Cs4MgCdPb2 [C2/m] by PBEsol0 => theoretical energy gap 1.02 eV